Computed values

[DFT-PBEsol] amorphous SiO2 with 4.1 OH per nm², band of the rock of CH3 bonded to N (the higher in wavenumber of 2 such; 3 modes per cell) at the reacting site before the step O-H* + O-Hf(NEtMe)3* → (O)2Hf(NEtMe)2* + HNEtMe (earlier: Hf(NEtMe)4 binds at O-H and loses NEtMe as HNEtMe), 1.5 nm² cell (remark: not checked against measurements; one small patch, and a learned potential made the glass; rough, from few k-points): infrared intensity (per cell, summed over both in-plane directions) = 190 km/mol